First-principles data

LDA (VWN) predicts that Co₂RuIr [P4/mmm, tetragonal] has a calculated electronic band gap of 0.00 eV. rev-vdW-DF2 gives Bi₁₀SnCu₄ [R3m, rhombohedral] a calculated electronic band gap of 0.00 eV.